DFT results

formula & system & theory & ΔE_sub [eV] \\
\hline
211 MAX phase AlTa2C & point defect Sn_Al, 1 in 8 & r2SCAN+SOC & 0.93 \\